First-principles data

monoclinic Ba4 Rh1 Sb1 in #15 was studied in r2SCAN, where its plasma frequency equals 1.56 eV, its √⟨v_F²⟩ equals 2.51 ×10⁵ m/s, its ρλ equals 57.7 ×10⁻¹⁶ Ω m², its minimum plasma frequency equals 1.22 eV, its largest principal plasma frequency equals 2.06 eV and its ρλ product along the best axis equals 39.7 ×10⁻¹⁶ Ω m².